Task: estimate the DFT (r2SCAN) result for an O atom (bonded to 1 In, 1 Ga and 2 Zn; 3.16 Å from the defect) at interstitial H (charge -1; as a hydroxyl; nearest metals Ga at 2.6 Å, Ga at 2.6 Å, Zn at 3.1 Å, Zn at 3.1 Å and Zn at 3.2 Å) in a-InGaZnO4 (cooling rate 3 K/ps) (remark: such values missed their lab check; a learned potential made the glass; metals trap two of the electrons, and in HSE06 such forms are almost never as stable as charge +1; includes a lasting rearrangement of the glass).
Answer: ¹⁷O quadrupole coupling constant (C_Q) 1.96 MHz and electric field gradient asymmetry parameter 0.39